crystal & symmetry & system & theory & remark & energy per 12-atom cell above the magnetic state with local moments of up to 0.31 μB totaling 0.32 μB [eV] \\
\hline
HfSi₂ & Cmcm & free-standing wire, 0.82 nm across and running along [001],, periodic Hf₄Si₈ cell of 12 atoms, competing spin-unpolarized solution & RPBE on rescaled r²SCAN geometries & functionals differ widely on its moments & 0.018 \\